DFT results

Crystal; Space group; Theory; Remark; Result; lab value
RbSbP2S6; P2_1, monoclinic; DFT-HSE06; -; "theoretical least direct gap 3.12 eV; theoretical band gap with spin-orbit coupling 3.07 eV"; -
Na2AgPbF5; Cmc21; DFT-r2SCAN; -; volume 14.8 Å³ per atom; -
Ca(SCN)2 (calcium thiocyanate); P4_2/nmc, tetragonal; r2SCAN+rVV10; without LO-TO splitting; highest zone-center phonon 2112 cm⁻¹; -
monoclinic lithium metaborate; -; r2SCAN, of the electrons alone, at long wavelengths; -; "refractive index 1.582; birefringence 0.125"; -
Nd2CoAlO6; P2_1/c, monoclinic; r2SCAN+U; -; volume 10.7 Å³ per atom; -
rhombohedral Ni3Se2; R32; DFT-r2SCAN; -; "density 7.47 g/cm³; energy above competing phases -21 meV/atom; cohesive energy 4.09 eV/atom; states at Fermi level 0.43 per eV per atom"; density 7.2 g/cm³ (rhombohedral, pycnometer)
TlNbS2; P6_3/mmc, hexagonal; DFT-r2SCAN; -; volume 20.8 Å³ per atom; -
KAlSn; P4/nmm; DFT-r2SCAN; -; "phonon-limited resistivity at 300 K along the best direction 39.95 μΩ cm; ratio of the highest to the lowest resistivity by direction 265.45; phonon-limited resistivity at 77 K by Ziman's formula in r2SCAN 11.92 μΩ cm; rise of the phonon-limited resistivity with temperature at 300 K in r2SCAN 0.35 % per K; Drude lifetime of the electrons at 300 K in r2SCAN 10.5 fs; plasma energy in r2SCAN 2.78 eV"; -